Simulation summary

Crystal	Case	Theory	Remark	Result
α-cristobalite SiO$_{2}$(101) with 4.9 single Si-OH groups per nm²	reaction O-SiMe2(NMe2)* + N2O → O-SiMe(NMe2)(OMe)* + N2 (oxidant's insertion; following O-H* + SiMe2(NMe2)2 → O-SiMe2(NMe2)* + HNMe2; the grafted Si is bonded to one O of the surface), A = 1.63 nm² per surface cell	RPBE//r2SCAN+rVV10	not checked against measurements	adsorption energy of the reactant before it reacts (negative values mean binding) 0.11 eV; reaction energy with both reactants and products at infinite separation -2.48 eV; best-site reaction energy including product desorption, from separated reactants to separated products (best of the sites found) -2.57 eV; pre-desorption reaction energy, from separated reactants to adsorbed products -2.39 eV; desorption energy E$_{des}$ (gaseous product) -0.08 eV
Si(001)-(2×1):H surface with SB steps of the rebonded type, bare only at the reaction site	reaction C2H2(g) → C2H2* (addition to dangling bonds; one C atom bonds to each site) at two neighbouring rebonded atoms at a step's foot (bare Si and bare Si), A = 4.73 nm² per surface cell	r2SCAN+rVV10	not checked against measurements; one of the step's bonds has already formed	adsorption energy of the reactant before it reacts (negative values mean binding) -1.03 eV